First-principles data

Formula & Space group & Method & Remark & ΔEf [eV atom⁻¹] \\
\hline
Sn₃Ge₂SiN₈ & R3m & PET-OMat-S (machine-learned potential) & - & 0.06 \\
AgCu₂Al₂ intermetallic & P3m1 & AM05 & - & -0.12 \\
MgTi2Pd3 & P4/mmm & PET-OMat-S (machine-learned potential) & - & -0.59 \\
rhenium gallium carbide (Re₂GaC) & P6₃/mmc & PET-OMat-S (machine-learned potential) & - & 0.29 \\
ZrGeO₄ & Cmmm & PBEsol & - & -2.54 \\
Ta₄Au intermetallic & Fmmm & HSE06 & - & -0.05 \\
Ca2AuP & Fm-3m & SOGGA11 & - & -0.89 \\
CaZnO2 & Pnma & PBEsol & - & -2.23 \\
zirconium carbide (Zr₆C) & P3̄1m & PBEsol & - & -0.23 \\
HfTi₂Au intermetallic & P4/mmm & r2SCAN+SOC & - & -0.26 \\
cesium silver calcium telluride (CsAgCaTe₂) & I4̄m2 & PBEsol & - & -1.00 \\
SnNiSeS₂ & C2/m & r2SCAN & doubtful: it includes the strain energy of another functional's geometry & -0.36 \\
Na₅PS & P4/mmm & PBEsol & - & -0.61 \\
calcium zirconium phosphide (CaZrP₂) & R3̄m & r2SCAN & - & -1.49 \\
SrLiIn₄Pd₂ intermetallic & Immm & r2SCAN & - & -0.61 \\
Ca2FeO3 & Immm & r2SCAN+rVV10 & not the ground state & -2.56 \\
BaSr₅Ga₆ intermetallic & Cm & PET-OMAD-S (machine-learned potential) & - & -0.41 \\
Bi₂Ba₂O₂S₃ & C2/m & optB86b-vdW & doubtful: it includes the strain energy of another functional's geometry & -1.73 \\
sodium silver bromide (NaAgBr₂) & R3̄m & r2SCAN & - & -1.21 \\
TaAgCo2 & P4/mmm & r2SCAN & - & 0.17 \\
Ti₂SSeTe₂ & P3m1 & rVV10 & - & -0.97 \\
WHf₃Se₅Te₃ & P3m1 & LDA & doubtful: it includes the strain energy of another functional's geometry & -0.85 \\
titanium germanide (Ti₂Ge) & I4/mmm & HSE06 & - & -0.53 \\
Al₄In₃P₄Sb₃ & R3m & LDA & - & -0.22 \\